First-principles data

We ran r2SCAN+rVV10 on rescaled rev-vdW-DF2 geometries on aluminum incorporated at one lattice site of the silicon plane that terminates the (112) surface of tetragonal MoSi2 (remark: the same calculation in rev-vdW-DF2 missed its lab check on pure metals) and found that its formation energy of substitutional Al on the Si site (referenced to the elemental solids) is -0.31 eV and its segregation energy relative to the equivalent site 4.4 Å below the surface (negative if this site is favored) is -0.42 eV.